Calculations on Rh on Zr's site in monoclinic ZrO2 in P21/c (net spin 1 μB at charge 0 and 0 μB at charge -1) with HISS (remark: the host also self-traps holes; from an extrapolated curve; such barriers missed their lab check, and real ones can be far lower) yield a classical hole capture barrier at charge -1 from the configuration coordinate diagram of 0.57 eV.